Ag3Sc3NpS8 [R-3m] was studied in r2SCAN, where its volume equals 20.9 Å³/atom.
Fr2OsO3 [P63/mmc] was studied in HSE06, where its max. abs. magnetic moment per Os atom (within atomic spheres) equals 0.72 μ_B and its max. abs. magnetic moment per O atom (within atomic spheres) equals 0.18 μ_B.
SrLaMn2O6 [I-42m] was studied in r²SCAN+U, where its real part of the dielectric function at 633 nm equals 1.4 and its dielectric loss factor ε″ at 633 nm wavelength equals 4.4.
Within r2SCAN, ordered Sr0.2Ca0.8O [C2/m] is found to have an occupation n_2p per O atom of 5.4 and an occupied O 2p band centre relative to the VBM of -1.00 eV.
Sc2Rh3Ir3 [Pmmm] was studied in r2SCAN, where its Vzz(Sc) equals -0.59 ×10²¹ V/m², its electric field gradient asymmetry η at the scandium nucleus equals 0.93, its abs(CQ) for Sc equals 3.14 MHz and its highest NQR transition frequency for Sc equals 0.611 MHz.
Within r²SCAN+U, ZnNiVO(PO4)2 [Pnma] is found to have an average volume of zinc atoms by Bader partitioning of 10.7 Å³, an average volume of nickel atoms by Bader partitioning of 8.7 Å³, an average volume of vanadium atoms by Bader partitioning of 6.9 Å³, an average volume of phosphorus atoms by Bader partitioning of 2.8 Å³ and an average volume of oxygen atoms by Bader partitioning of 14.1 Å³.
Within r2SCAN, RuAl12 [Im-3] is found to have an imaginary part of the dielectric constant due to interband transitions at 3 eV of 21 and an imaginary part of the dielectric constant due to interband transitions at 5 eV of 6.4.
Within r2SCAN, MgAl6O10 [Cm] is found to have a formation energy of -3.23 eV per atom.
Au7As [Fm-3m] was studied in r2SCAN, where its real part of the dielectric function at 633 nm equals -16 and its dielectric loss factor ε″ at 633 nm wavelength equals 19.
Cs2InVBr6 [Fm-3m] was studied in r²SCAN+U+rVV10, where its occupied V 3d band centre relative to the VBM equals -2.45 eV, its occupation n_4p per Br atom equals 5.5 and its occupied Br 4p band centre relative to the VBM equals -2.82 eV.
Within r²SCAN+rVV10, K3CePu3Se8 [R-3m] is found to have a plasma energy of 0.23 eV, a Fermi velocity vF (rms) of 0.22 ×10⁵ m/s, an electrical resistivity times electron MFP of 275 ×10⁻¹⁶ Ω m², a smallest intraband plasma frequency of 0.03 eV, a maximum plasma energy ħω_p of 0.28 eV and a resistivity–mean free path product along the best axis of 187 ×10⁻¹⁶ Ω m².
Ta2Fe3Si [P63/mmc] was studied in r2SCAN, where its net spin moment equals 0.00 μB per atom.
Within r2SCAN, KEu(SeO4)2 [P-1] is found to have a depth of the other spin channel's band edge below the valence band maximum of 0.09 eV and an opposite-spin conduction band edge above the CBM of 3.90 eV.
PbFe2Cl8 [C2/m] was studied in r²SCAN+U+rVV10, where its average volume of lead atoms by Bader partitioning equals 24.3 Å³, its average volume of iron atoms by Bader partitioning equals 11.2 Å³ and its average volume of chlorine atoms by Bader partitioning equals 32.1 Å³.
Ca4AsNTe [Cmcm] was studied in r²SCAN+rVV10, where its energy separation between the two highest valence bands equals 0.00 eV.
Within r²SCAN+rVV10, CsLuAgTe3 [Cmcm] is found to have a reflectance dip wavelength of 660 nm and a reflectance at the dip minimum of 9 %.